A phosphorus-for-silicon substitution neighboring a chlorine-for-carbon substitution in 4H-SiC [No. 186] (4H polytype, charge +1, spin 1/2, on the hexagonal site of C and the hexagonal site of Si, about Cs symmetry, nucleus: C with 4 Si at 1.86 to 1.89 Å, 4.39 Å from the atom with the most spin, mean of 2 alike) was studied in HSE06, where its smallest-magnitude principal value of the ¹³C hyperfine tensor equals 22.7 MHz, its A(¹³C) principal value (second largest in magnitude) equals 22.8 MHz, its ¹³C hyperfine principal value Azz (largest in magnitude) equals 26.0 MHz and its core-polarization contribution to the ¹³C isotropic hyperfine coupling constant equals -0.49 MHz.
Ga on C's site in C [Fd-3m] (charge +1, spin 1, about C3v symmetry, nucleus: C with 4 C at 1.52 to 1.55 Å, 2.34 Å from the atom with the most spin, mean of 3 alike) was studied in HSE06 (remark: probably depends on the cell's size), where its smallest-magnitude principal value of the ¹³C hyperfine tensor equals 3.55 MHz, its A(¹³C) principal value (second largest in magnitude) equals 3.56 MHz, its ¹³C hyperfine principal value Azz (largest in magnitude) equals 10.3 MHz and its core-polarization contribution to the ¹³C isotropic hyperfine coupling constant equals -2.39 MHz.